Simulation summary

Within SCAN+rVV10, Cr10 Re1 W1 (space group P1̄, no. 2) (remark: doubtful: it includes the strain energy of another functional's geometry) is found to have a ΔE_mix vs. C2/m WCr₅ and C2/m ReCr₅ of -1.764 meV atom⁻¹.